## Al2Ga4AsSb5 (space group C2, #5), (100) facet, 6.4 Å thick layer
DFT (PBEsol) results
E_vac − E_F: 4.82 eV

## Y2PtTe, (11-20) film, about 10 Å thick (on the ordered crystal's own axes), with Pd for the outermost Pt
DFT (PBEsol) results
E_vac − E_F: 3.45 eV

## Al3TiHf2 (space group P6_3/mmc, #194), (10-10) facet, 13.9 Å thick layer
r²SCAN+SOC results
E_vac − E_F: 4.00 eV

## AlGaZn2Ca, (100) slab, approximately 10 Å in thickness, {100}-oriented in the parent tetragonal frame, indium in place of the outermost aluminum
r2SCAN meta-GGA results
E_vac − E_F: 4.06 eV

## Pt3Ga, (101) film, about 9 Å thick, with Co for the outermost Pt
HSE06 hybrid DFT results
E_vac − E_F: 4.82 eV

## ReSeTe (space group F-43m), (001) surface, 5.1 Å film
HSE03+SOC results
E_vac − E_F: 4.77 eV

## RhFe2Ti (space group F-43m, #216), (110) facet, 6.2 Å thick layer
r2SCAN meta-GGA results
remark: doubtful
E_vac − E_F: 4.54 eV

## TiPdZnAl (space group F-43m), (110) surface, 4.4 Å film
MS-PBEl results
E_vac − E_F: 4.33 eV

## terbium hexaboride (TbB6) (space group Pm-3m, #221), (111) facet, 9.4 Å thick layer
optPBE-vdW results
E_vac − E_F: 4.79 eV
expt.: TbB6 (Pm-3m): work function = 3.26 eV (thermionic emission)

## TaMoTe4 (space group Pmn21), sheet, 1 layer
r²SCAN+D3(BJ) results
remark: doubtful
E_vac − E_F: 4.98 eV

## Pt8Co (space group I4/mmm, #139), (100) facet, 8.2 Å thick layer
vdW-DF2 results
E_vac − E_F: 5.66 eV

## ZrHfS2Te2, isolated sheet
vdW-DF2 results
E_vac − E_F: 5.28 eV